Computed values

Ce2O3 [P-3m1], (0001) surface, 5.9 Å film / PBEsol / electron spin polarization in an energy window around E_F 99.49 % / largest atomic spin magnetic moment 0.919 μ_B